At the r2SCAN level, a neutral Ga vacancy in CuPt-ordered AlGaAs2 in R3m (28-atom cell) (remark: doubtful: the moment doesn't fit the electron count, so bands are partly filled on this k-mesh) shows a net spin magnetization integrated over the cell of 1.15 Bohr magnetons and a largest local spin magnetic moment μ_spin of 0.213 Bohr magnetons. Experimentally, TiO2 (rutile, P42/mnm) has a mean surface energy of 2.2 J/m² (surface enthalpy). According to rSCAN, the (100) surface of rutile TiO2 in P42/mnm (9.2 Å film) (remark: doubtful: it includes the strain energy of another functional's geometry) has a surface energy σ of 0.97 J m⁻².